Computed values

Formula, System, Method, Remark, Mean initial-state Sn 3d binding-energy shift (relative to the mean line inside the SnO) [eV], Lowest initial-state Sn 3d binding-energy shift (relative to the mean line inside the SnO) [eV], Highest initial-state Sn 3d binding-energy shift (relative to the mean line inside the SnO) [eV]
amorphous-Al2O3/SnO(001) stack, model's 3 Sn atoms bonded to four O and one Al in the SnO in a stack, PBEsol on HSE06+D3(BJ) geometries, atoms' shifts narrowly missed their lab check; one small model of the interface, 0.06, -0.20, 0.45